When RbPu(SO4)2 [P2/c] is calculated with r2SCAN, the volume is 15 Å³/atom.
When Cr2NiRu [I4/mmm] is calculated with r2SCAN, the electrons per atom (filled shells, Cr 3d) is 5.0, the band centre from the Fermi level (filled shells, Cr 3d) is -2.08 eV, the electrons per atom (filled shells, Ni 3d) is 8.8, the band centre from the Fermi level (filled shells, Ni 3d) is -2.05 eV, the electrons per atom (filled shells, Ru 4d) is 7.4 and the band centre from the Fermi level (filled shells, Ru 4d) is -2.82 eV.